MgV4S8 (F-43m) was studied in PBEsol+DMFT, where its largest long-lived d-shell local moment in the paramagnetic state equals 0.846 μB and its largest unscreened (instantaneous) d-shell local moment equals 1.946 μB.
Zn(Fe) in cubic Fe2MnSi (Fm-3m, No. 225) (1 out of 16) was studied in PBEsol+DMFT, where its largest long-lived d-shell local moment in the paramagnetic state equals 2.731 μB and its largest unscreened (instantaneous) d-shell local moment equals 3.058 μB.
Within PBEsol+DMFT, WTiO4 (P21) is found to have a largest long-lived d-shell local moment in the paramagnetic state of 0.004 μB and a largest unscreened (instantaneous) d-shell local moment of 1.155 μB.
A neutral Al-on-Cu antisite in Ru2CuAl3 (P4/mmm) (24-atom cell) was studied in PBEsol+DMFT, where its largest long-lived d-shell local moment in the paramagnetic state equals 0.056 μB and its largest unscreened (instantaneous) d-shell local moment equals 1.367 μB.
Within PBEsol+DMFT, trigonal CoF2O6S2 (P-3, No. 147) is found to have a largest long-lived d-shell local moment in the paramagnetic state of 2.876 μB and a largest unscreened (instantaneous) d-shell local moment of 2.898 μB.
monoclinic Hf2NiP (P21/m, No. 11) was studied in PBEsol+DMFT, where its largest long-lived d-shell local moment in the paramagnetic state equals 0.052 μB, its largest unscreened (instantaneous) d-shell local moment equals 1.048 μB and its mass enhancement m*/m equals 1.067.
Within PBEsol+DMFT, C(i) (q = 0) in cubic GaHfMn4 (F-43m, No. 216) (24-atom simulation cell) is found to have a largest long-lived d-shell local moment in the paramagnetic state of 1.345 μB and a largest unscreened (instantaneous) d-shell local moment of 2.395 μB.
Within PBEsol+DMFT, tetragonal CoMn4NiPd2 (I4/mmm, No. 139) is found to have a largest long-lived d-shell local moment in the paramagnetic state of 3.742 μB and a largest unscreened (instantaneous) d-shell local moment of 3.855 μB.
tetragonal Fe4Ni3Pt (P4/mmm, No. 123) was studied in PBEsol+DMFT, where its largest long-lived d-shell local moment in the paramagnetic state equals 2.358 μB and its largest unscreened (instantaneous) d-shell local moment equals 2.660 μB.
Within PBEsol+DMFT, CoPtZn2 (P4/mmm) is found to have a largest long-lived d-shell local moment in the paramagnetic state of 0.952 μB and a largest unscreened (instantaneous) d-shell local moment of 1.553 μB.
Al(Fe) (site 2 of 3) in orthorhombic Fe5Ni7Pt4 (Pmmm, No. 47) (20% Al substitution) was studied in PBEsol+DMFT, where its largest long-lived d-shell local moment in the paramagnetic state equals 2.702 μB and its largest unscreened (instantaneous) d-shell local moment equals 2.878 μB.
Within PBEsol+DMFT, monoclinic C2CuNiS4Sb4 (Cm, No. 8) is found to have a largest long-lived d-shell local moment in the paramagnetic state of 0.258 μB, a largest unscreened (instantaneous) d-shell local moment of 1.113 μB and a mass enhancement m*/m of 1.249.